Simulation summary

r²SCAN+rVV10 run on shorted MIM capacitor with a wurtzite Al0.67Sc0.33N(0001) layer and SrRuO3(001) electrodes (RuO2 termination), 8 cation planes thick, ordered alloy with zigzag chains of the rarer cation, cubic perovskite SrRuO3 strained to fit the film, single domain, at the interface that the polarization points away from (remark: not checked against measurements; the electrode is strained by up to 6.2%; an electrode reconstructed; an interface reacted) finished: interfacial Sc–O contact density (Sc in the film, O in the electrode) = 8.4 per nm², minimum d(Sc–O) across the interface (film Sc, electrode O) = 2.07 Å, mean interfacial bond length between film Sc and electrode O = 2.17 Å, interfacial Sc–Ru contact density (Sc in the film, Ru in the electrode) = 7.2 per nm², minimum d(Sc–Ru) across the interface (film Sc, electrode Ru) = 2.70 Å, mean interfacial bond length between film Sc and electrode Ru = 3.07 Å